1. Li4PbSe2I2 [#123]: GGA-PBE elastic constant C13 14.60 GPa, elastic constant C33 33.62 GPa, elastic constant C44 8.58 GPa, Poisson's ratio (Hill average) 0.290, longitudinal speed of sound in a polycrystal 3.018 km/s, transverse speed of sound in a polycrystal 1.641 km/s
2. Sn7C [#156]: r²SCAN energy of formation 0.49 eV/atom